formula  space group  system  theory  remark  isotropic HFCC of ²⁹Si [MHz]  anisotropic ²⁹Si hyperfine constant b (A∥ = a + 2b) [MHz]
diamond cubic Si  Fd-3m  Zn on Si's site next to Zn on Si's site, charge +1, spin 1/2, about C2h symmetry, nucleus: Si with 4 Si at 2.35 to 2.36 Å, 3.79 Å from the atom with the most spin, mean of 4 alike  PBEsol on HSE06 geometries  probably depends on the cell's size; sensitive to the k-mesh; the isotropic part lacks core polarization  -3.69  -2.46